Simulation summary

near-interface N vacancy in SiO$_{2}$/GaN(1-100) (4.4 Å from interface 1 on the GaN side, site with 4 Ga neighbors) was studied in r²SCAN (remark: one site in one model; the same calculation in HSE06 missed its lab check), where its ε(+1/0) − E$_{VBM}$, GaN equals 2.28 eV.